Computed values

BaMg2Zn (space group #63) was studied in r²SCAN, where its states at the Fermi level equals 0.61 per eV per atom.
Cu3Mn3Te2O16 (space group #8) was studied in r2SCAN+U, where its magnetisation equals 0.35 T and its spin polarisation at Fermi level equals 100 %.
Sc2FeSi2 (space group #127) was studied in HSE, where its calculated band gap equals 0.00 eV.
Within r²SCAN, YCuSnSe2S (space group Cmcm) is found to have a density of 5.65 g/cm³.
RbIn(PO4)(OH) (space group P43212) was studied in r²SCAN, where its electron density of states mass equals 0.45 m_e, its effective density of conduction states at 300 K equals 7.7e+18 per cm³, its distance to the next conduction band equals 1.27 eV, its hole mass equals 26 m_e, its hole density of states mass equals 16 m_e and its effective density of valence states at 300 K equals 1.6e+21 per cm³.
Within r²SCAN, Rb6O (space group P63/m) is found to have an electrons per atom (filled shells, Rb 4p) of 6.0, a band centre from the Fermi level (filled shells, Rb 4p) of -13.20 eV, an electrons per atom (filled shells, O 2p) of 5.4 and a band centre from the Fermi level (filled shells, O 2p) of -1.87 eV.
Within r2SCAN+rVV10, BaBi2S4 (space group #174) is found to have an electrons per atom (filled shells, Ba 5p) of 6.0, a band centre from the valence band top (filled shells, Ba 5p) of -12.17 eV, an electrons per atom (filled shells, Bi 6s) of 2.0, a band centre from the valence band top (filled shells, Bi 6s) of -9.86 eV, an electrons per atom (filled shells, Bi 6p) of 2.2 and an electrons per atom (filled shells, S 3p) of 4.9.
CaLa5In3 (space group #189) was studied in r²SCAN, where its nearest neighbours (La–La) equals 3.19 Å, its nearest neighbours (La–In) equals 3.26 Å and its nearest neighbours (Ca–Ca) equals 3.48 Å.
Within r²SCAN, SrAuZn (space group #187) is found to have an absorption of a small sphere in water (400 to 700 nm) of 23 μm²/μm³ and an absorption of a small sphere in water (700 to 1350 nm) of 9.4 μm²/μm³.
Ru9Al3B8 (space group P-62m) was studied in r²SCAN, where its mean Bader basin volume (Ru) equals 15.5 Å³, its mean Bader basin volume (Al) equals 5.2 Å³ and its mean Bader basin volume (B) equals 6.9 Å³.
TlSr2Al2F11 (space group I4/mmm) was studied in r²SCAN, where its r2SCAN gap without the coupling equals 6.39 eV.
Within r²SCAN, LiMgHgF6 (space group C2/c) is found to have a volume of 11.8 Å³/atom.